Calculated properties

We ran PET-MAD-S 1.6 (machine-learned potential) on Au2S3SeSnSr in P1 and found that its E_form is -0.81 eV atom⁻¹.

We ran BEEF-vdW on Hf8Os3RuTi4 in I4/mmm (remark: doubtful: the cell and its end members may not have kept one structure) and found that its mixing enthalpy with respect to P4/mmm Hf2TiRu and P4/mmm Hf2TiOs is -0.768 meV/atom.

We ran MACE-MPA-0 (machine-learned potential) on P on the O site (site 2 of 3) in clinopyroxene magnesium metagermanate (sublattice concentration 1/24) and found that its substitution energy E_sub is 6.59 eV.

We ran r²SCAN on a neutral La-on-Cu antisite (4-fold site) in La2PdCu3Al4 in P-4m2 (40-atom cell) and found that its mean radial shift ⟨Δr⟩ of the defect's first neighbours (negative if inward) is 0.469 Å and its largest displacement magnitude among host-lattice atoms is 0.470 Å.